Computed values

[the study of doping limits (r2SCAN, against HSE06's band edges)] BaHfN₂ (space group #129): n-type doping limit below the conduction-band bottom = -0.84 eV, p-type doping limit above the valence-band top = 0.33 eV, lower doping limit = -0.84 eV
[the study of doping limits (r2SCAN+rVV10, against HSE06's band edges)] ZrS₃ (zirconium trisulfide) (space group #11): n-type doping limit below the conduction-band bottom = -0.71 eV, p-type doping limit above the valence-band top = -0.39 eV, lower doping limit = -0.71 eV
[the study of doping limits (r2SCAN, against HSE06's band edges)] Nd2O3 (space group Ia-3): n-type doping limit below the conduction-band bottom = 0.10 eV, p-type doping limit above the valence-band top = 0.74 eV
[the study of doping limits (r2SCAN+rVV10, against HSE06's band edges)] Ag2ZnSnTe4 (space group I-4): n-type doping limit below the conduction-band bottom = 0.28 eV, p-type doping limit above the valence-band top = -0.04 eV
[the study of doping limits (r2SCAN, against HSE06's band edges)] BaAg₂SnS₄ (space group #23): n-type doping limit below the conduction-band bottom = 0.70 eV, p-type doping limit above the valence-band top = -1.00 eV, higher doping limit = 0.70 eV
[the study of doping limits (r2SCAN, against HSE06's band edges)] wurtzite cadmium telluride (space group #186): n-type doping limit below the conduction-band bottom = -0.39 eV, p-type doping limit above the valence-band top = -0.37 eV, lower doping limit = -0.39 eV
[the study of doping limits (r2SCAN+rVV10, against HSE06's band edges)] ordered K₀.₅Na₂.₅P (space group #71): n-type doping limit below the conduction-band bottom = -1.245 eV, p-type doping limit above the valence-band top = 0.73 eV
[the study of doping limits (r2SCAN, against HSE06's band edges)] AlSb (aluminum antimonide): n-type doping limit below the conduction-band bottom = -0.04 eV, p-type doping limit above the valence-band top = -0.58 eV, lower doping limit = -0.58 eV
[the study of doping limits (r2SCAN, against HSE06's band edges)] rock-salt barium telluride (space group #225): n-type doping limit below the conduction-band bottom = -1.38 eV, p-type doping limit above the valence-band top = -0.33 eV
[the study of doping limits (r2SCAN+rVV10, against HSE06's band edges)] Li₂ZnSiTe₄ (space group #121): n-type doping limit below the conduction-band bottom = 0.79 eV, p-type doping limit above the valence-band top = 0.52 eV
[the study of doping limits (r2SCAN, against HSE06's band edges)] Zn2TeSe (space group I-42d): n-type doping limit below the conduction-band bottom = 0.10 eV, p-type doping limit above the valence-band top = -0.44 eV
[the study of doping limits (r2SCAN, against HSE06's band edges)] LuAuO₂ (space group #166): n-type doping limit below the conduction-band bottom = 1.91 eV, p-type doping limit above the valence-band top = -0.88 eV
[the study of doping limits (r2SCAN+rVV10, against HSE06's band edges)] RbAg₂CuTe₂ (space group #12): n-type doping limit below the conduction-band bottom = 0.68 eV, p-type doping limit above the valence-band top = -0.41 eV
[the study of doping limits (r2SCAN+rVV10, against HSE06's band edges)] γ-indium(III) selenide: n-type doping limit below the conduction-band bottom = -0.24 eV, p-type doping limit above the valence-band top = 0.52 eV
[the study of doping limits (r2SCAN, against HSE06's band edges)] MgCdSn2P4 (space group I-4): n-type doping limit below the conduction-band bottom = -0.05 eV, p-type doping limit above the valence-band top = 0.51 eV
[the study of doping limits (r2SCAN, against HSE06's band edges)] In2GeS (space group I-42d): n-type doping limit below the conduction-band bottom = -0.703 eV, p-type doping limit above the valence-band top = 0.42 eV
[the study of doping limits (r2SCAN, against HSE06's band edges)] orthorhombic perovskite YGaO₃: n-type doping limit below the conduction-band bottom = 1.23 eV, p-type doping limit above the valence-band top = 1.15 eV
[the study of doping limits (r2SCAN, against HSE06's band edges)] Mg₂Si₂AsP₃ (space group #5): n-type doping limit below the conduction-band bottom = -0.28 eV, p-type doping limit above the valence-band top = 0.31 eV
[the study of doping limits (r2SCAN, against HSE06's band edges)] wurtzite MgTe (space group P63mc): n-type doping limit below the conduction-band bottom = -0.05 eV, p-type doping limit above the valence-band top = 0.14 eV, higher doping limit = 0.14 eV
[the study of doping limits (r2SCAN+rVV10, against HSE06's band edges)] Cd₂ZnSe₂S (space group #36): n-type doping limit below the conduction-band bottom = -0.545 eV, p-type doping limit above the valence-band top = -0.27 eV
[the study of doping limits (r2SCAN, against HSE06's band edges)] Ca₂Hf₇O₁₆ (space group #148): n-type doping limit below the conduction-band bottom = 0.97 eV, p-type doping limit above the valence-band top = 1.54 eV
[the study of doping limits (r2SCAN+rVV10, against HSE06's band edges)] Cu₂HgGeTeSe₃ (space group #8): n-type doping limit below the conduction-band bottom = -0.04 eV, p-type doping limit above the valence-band top = -0.06 eV
[the study of doping limits (r2SCAN, against HSE06's band edges)] SrPbBr₂F₂ (space group #99): n-type doping limit below the conduction-band bottom = 0.96 eV
[the study of doping limits (r2SCAN, against HSE06's band edges)] ordered Hg₀.₇₅Cd₀.₂₅S (space group #121): n-type doping limit below the conduction-band bottom = -0.86 eV, p-type doping limit above the valence-band top = 0.28 eV, higher doping limit = 0.28 eV